DFT results

formula  space group  case  method  remark  computed maximum gap around the Fermi energy [eV]
Ca2CuMg2P3  P63/mmc, no. 194  neutral Ca(Mg), 48-atom cell  DD-RSH-CAM  doubtful  1.291